Simulation summary

## RuCl2(CO) adsorbed on Ru(0001)
rev-vdW-DF2 results
remark: this method missed its lab check; some starts fell apart, so it may be short-lived
formation energy (against Ru(s), CH4(g), H2O(g), HCl(g) and H2(g)): -0.58 eV